{"compound": "Au2Al", "space_group": "Pnma", "system": "r2SCAN structure, axes b < a < c", "method": "r2SCAN meta-GGA", "ballistic conductance per area (across the (111) plane) [×10¹⁵ S/m²]": 0.551}